Calculated properties

Calculations on hexagonal YK3Si2O7 (P6_3/mmc) with DFT (r2SCAN) yield a mh (∥ ab) of 1.5 m_0. With r2SCAN+rVV10, we obtain for Cs6H3Br2Cl (C2/m) a hole mass along the b-axis of 10 m_0, a mh at 15° to the (001) plane normal of 13 m_0 and a m* of holes at 15° from the a-axis of 26 m_0. With r2SCAN+rVV10, we obtain for MgBr2 (R-3m) a mh (∥ ab) of 4.7 m_0 and a hole mass parallel to the c-axis of 0.54 m_0. Calculations on Na3Ca2BiO6 (Fddd) with DFT (r2SCAN) yield a m*h,a of 3.4 m_0, a hole mass parallel to the c-axis of 3.5 m_0 and a hole mass along the b-axis of 13 m_0. Calculations on triclinic NiBrCl2 (P-1) with r2SCAN+U+rVV10 yield a m* of holes at 6° from the a-axis of 1.4 m_0 and a hole effective mass at 6° from the b axis of 4.0 m_0. Calculations on orthorhombic RhMgCsF6 (Imma) with DFT (r2SCAN) yield a m*h,a of 2.2 m_0 and a hole mass along the b-axis of 44 m_0. With r2SCAN+rVV10, we obtain for monoclinic C2H6Cl4STe (P2_1/c) a hole mass 2° off the c-axis of 4.1 m_0, a hole mass along the b-axis of 4.5 m_0 and an effective mass of holes at 2° to the bc-plane normal of 16 m_0. Calculations on monoclinic LaNaCsF5 (C2/c) with DFT (r2SCAN) yield an effective mass of holes at 8° to the bc-plane normal of 3.6 m_0. With DFT (r2SCAN), we obtain for monoclinic Ba2AgB2O6 (C2/m) a hole mass along the b-axis of 0.28 m_0 and a hole mass 2° off the c-axis of 14 m_0. With r2SCAN+rVV10, we obtain for orthorhombic InSbS3 (Pnma) a hole mass along the b-axis of 0.83 m_0, a hole mass parallel to the c-axis of 1.4 m_0 and a m*h,a of 3.2 m_0. Calculations on rhombohedral B2S3 (R-3c) with r2SCAN+rVV10 yield a mh (∥ ab) of 0.56 m_0 and a hole mass parallel to the c-axis of 6.7 m_0. With DFT (r2SCAN), we obtain for tetragonal MgCu2SiS4 (I-42m) a mh (∥ ab) of 1.2 m_0 and a hole mass parallel to the c-axis of 1.3 m_0.